Computed values

| Crystal | System | Theory | Remark | out-of-plane IR intensity per cell [km/mol] |
|---|---|---|---|---|
| α-cristobalite SiO2(101) with a single-silanol density of 4.9 nm⁻² | band of the symmetric C-H stretch of CH3 bonded to Si (one mode per cell) at the reacting site after the step O-H* + SiMe2(NMe2)2 → O-SiMe(NMe2)2* + CH4, lateral cell size 1.6 nm² | rev-vdW-DF2 | not checked against measurements; the product may have lower forms | 1.0 |
| (0001) face of beta-Si3N4 carrying 6.0 NH2 sites and 6.0 NH sites per nm² | band of the rock of NH2 bonded to Si (one mode per cell) at the reacting site after the step N-H* + SiH3(NiPr2) → N-SiH3* + HNiPr2, lateral cell size 1.5 nm² | r2SCAN+rVV10 | not checked against measurements; the product may have lower forms; less sure, as it couples to atoms that were held | 0.0 |
| otherwise H-passivated (110) surface of Si | band of the Si-Cl stretch of Cl bonded to Si (one mode per cell) at the reacting site before the step SiH2Cl* → SiH* + HCl(g) (at two bonded surface atoms (Si-SiH2Cl and Si-H)), lateral cell size 1.3 nm² | r2SCAN+rVV10 | not checked against measurements; this method's intensities are noisy on Si and Ge, and weak ones by twofold or more | 28 |